| formula | symmetry | case | method | result |
|---|---|---|---|---|
| Ca$_{2}$P$_{2}$Se$_{6}$ | No. 14 | Si replacing P | r2SCAN, against HSE06's band edges | dopant acceptor level above the VBM 0.63 eV; deepest defect level measured from the nearest band edge 0.63 eV |
| BeSi2C3 | P63/mmc | - | r2SCAN | formation energy per atom 0.07 eV per atom |
| lithium calcium indium silicide (LiCa$_{2}$InSi$_{2}$) | No. 62 | - | HSE06 | calculated energy gap 0.27 eV |
| vanadium telluride (V$_{7}$Te$_{10}$) | No. 12 | - | r2SCAN+rVV10 | mean atomic volume 24.1 Å^3/atom |